First-principles data

r2SCAN meta-GGA predicts that a neutral vacancy on the yttrium sublattice (V_Y) in MgY3N (space group Pm-3m, #221) (pure-element reservoirs, 40-atom supercell) has a formation energy of 2.56 eV.
r2SCAN meta-GGA gives neutral vanadium on the palladium site in VPt6Pd (space group P4/mmm, #123) (pure-element reservoirs, 32-atom supercell) (remark: doubtful: it includes the strain energy of another functional's geometry) a formation energy of -1.74 eV.
DFT (PBEsol) gives neutral tin on the germanium site (Sn_Ge) (site 2 of 2) in ordered Sn0.5Ge0.2Si0.3 (space group Imm2, #44) (pure-element reservoirs, 30-atom supercell) a formation energy of 0.02 eV.
DFT (PBEsol) gives a neutral vacancy on the aluminum sublattice (V_Al) in InGa3Al2As6 (space group P1, #1) (pure-element reservoirs, 36-atom supercell) a formation energy of 3.62 eV.
rVV10 gives neutral phosphorus on the sulfur site (P_S) in CaPS3 (space group R-3, #148) (pure-element reservoirs, 40-atom supercell) a formation energy of 2.52 eV.
MS2 gives a neutral Ag-on-W antisite in W3Ag (space group Pm-3m) (32-atom cell, W-rich) (remark: doubtful: it includes the strain energy of another functional's geometry) a formation energy of -1.35 eV.
PET-OMAD-S (machine-learned potential) gives neutral tantalum on the niobium site (Ta_Nb) (site 6 of 6) in TaNb6C3N4 (space group Cm, #8) (pure-element reservoirs, 42-atom supercell) a formation energy of -0.05 eV.
HSE06 hybrid DFT gives a neutral vacancy on the scandium sublattice (V_Sc) in Ba3Sc2TaO9 (space group P-3m1, #164) (pure-element reservoirs, 30-atom supercell) (remark: doubtful: it includes the strain energy of another functional's geometry) a formation energy of 17.04 eV.